When Mg on Ga's site next to Sn on Ga's site in wurtzite GaN (space group P63mc) (in its lowest form at each charge) is calculated with HSE06 (remark: not checked against measurements), the ΔEf (q = 0) at a hydrostatic volume change ΔV/V0 = -1.5% is 168 meV, the ΔEf (q = 0) at a hydrostatic volume change ΔV/V0 = +1.5% is -164 meV, the strain-induced shift in formation energy under -2% in-plane biaxial strain on (001), charge state q = 0 is 383 meV, the strain-induced shift in formation energy under +2% in-plane biaxial strain on (001), charge state q = 0 is -388 meV, the ΔE_form (-1% strain, uniaxial stress ∥ [100], q = 0, most stable orientation) is 64 meV and the ΔE_form (+1% strain, uniaxial stress ∥ [100], q = 0, most stable orientation) is -67 meV.